DFT results

Calculations on LaCo2In2B (P4/mmm) with r2SCAN meta-GGA (remark: without LO-TO splitting) yield a highest phonon wavenumber at q = 0 (without LO–TO splitting) of 431 cm⁻¹. With DFT (PBEsol), we obtain for Hg₇Se₆Te (R3m, rhombohedral) (remark: without LO-TO splitting) a highest phonon wavenumber at q = 0 (without LO–TO splitting) of 175 cm⁻¹. With DFT (PBEsol), we obtain for MgSc2Cd (P4/mmm) (remark: without LO-TO splitting) a highest phonon wavenumber at q = 0 (without LO–TO splitting) of 273 cm⁻¹. With DFT (PBEsol), we obtain for Ra₂AuInO₄ (P4/mmm, tetragonal) (-0.75% equibiaxial strain in (110)) (remark: without LO-TO splitting) a highest phonon wavenumber at q = 0 (without LO–TO splitting) of 658 cm⁻¹. Calculations on Ba₂CaZnC₄O₁₂ (Pm, monoclinic) with SevenNet-l3i5+D3(BJ) (machine-learned potential) (remark: without LO-TO splitting) yield a highest phonon wavenumber at q = 0 (without LO–TO splitting) of 1553 cm⁻¹. Calculations on VFe₄AlSn₂ (R3̄m, rhombohedral) with DFT (PBEsol) (remark: without LO-TO splitting) yield a highest phonon wavenumber at q = 0 (without LO–TO splitting) of 301 cm⁻¹. With r2SCAN meta-GGA, we obtain for Cd₃ZnS₃Te (R3m, rhombohedral) (remark: without LO-TO splitting) a highest phonon wavenumber at q = 0 (without LO–TO splitting) of 273 cm⁻¹. With DFT (PBEsol), we obtain for BaTe₃ (Cmcm, orthorhombic) (remark: without LO-TO splitting) a highest phonon wavenumber at q = 0 (without LO–TO splitting) of 181 cm⁻¹. With DFT (PBEsol), we obtain for AgBiF₄ (I4₁/amd, tetragonal) (remark: without LO-TO splitting) a highest phonon wavenumber at q = 0 (without LO–TO splitting) of 410 cm⁻¹. With DFT (PBEsol), we obtain for ordered In₀.₂Ga₀.₈P (R3m, rhombohedral) (uniaxial strain ∥ [0001]: +2%, transverse dimensions constant) (remark: without LO-TO splitting) a highest phonon wavenumber at q = 0 (without LO–TO splitting) of 369 cm⁻¹. With HSE06 hybrid DFT, we obtain for YCuAl5 (P4/mmm) (remark: without LO-TO splitting) a highest phonon wavenumber at q = 0 (without LO–TO splitting) of 351 cm⁻¹. With PET-OMat-S+D3(BJ) (machine-learned potential), we obtain for Na₂AgCl₃ (Immm, orthorhombic) (+1% equibiaxial strain in (001)) (remark: without LO-TO splitting) a highest phonon wavenumber at q = 0 (without LO–TO splitting) of 191 cm⁻¹. Calculations on ScBrI₂ (C2/m, monoclinic) (at 1.5 GPa) with rVV10 (remark: without LO-TO splitting) yield a highest phonon wavenumber at q = 0 (without LO–TO splitting) of 259 cm⁻¹. With HSE06 hybrid DFT, we obtain for tetra-auricupride (AuCu) (under uniaxial strain of -2.4% in the [001] direction) (remark: without LO-TO splitting) a highest phonon wavenumber at q = 0 (without LO–TO splitting) of 189 cm⁻¹. Calculations on Mg₃Zn₂Se₂Te₃ (R3m, rhombohedral) with PET-OMat-S (machine-learned potential) (remark: without LO-TO splitting) yield a highest phonon wavenumber at q = 0 (without LO–TO splitting) of 307 cm⁻¹. Calculations on ZnRh₂ (Fd3̄m, cubic) with PET-OMat-S (machine-learned potential) (remark: without LO-TO splitting) yield a highest phonon wavenumber at q = 0 (without LO–TO splitting) of 361 cm⁻¹.